Simulation summary

## a single Cu adatom on W(110), with half a layer of O in threefold hollows (2×1)
r2SCAN+rVV10 results
remark: this method missed its lab check on metal adatoms
E_ad, free-atom reference (negative for exothermic adsorption): -3.186 eV

## individual Ir atom on the (100) surface of Cu
r2SCAN+rVV10 results
remark: this method missed its lab check on metal adatoms
E_ad, free-atom reference (negative for exothermic adsorption): -5.024 eV

## individual S atom on the (0001) surface of Ru
RPBE results
remark: not checked against measurements
E_ad, free-atom reference (negative for exothermic adsorption): -5.306 eV

## a single Cu adatom on Ir(111) under 1.5% of biaxial compression
RPBE results
remark: the same calculation in r2SCAN+rVV10 missed its lab check on metal adatoms
E_ad, free-atom reference (negative for exothermic adsorption): -2.717 eV